Simulation summary

With r2SCAN, we obtain for a random alloy of Sc0.233Zr0.767Si (Cmcm) an average Sc–Si nearest-neighbor distance of 2.80 angstrom and an average Zr–Si nearest-neighbor distance of 2.80 angstrom.
With r2SCAN, we obtain for a (001) slab of MnFeCuGe2 (manganese iron copper germanide) (No. 51) (terminated by Fe over Ge) a workfunction of 4.51 eV.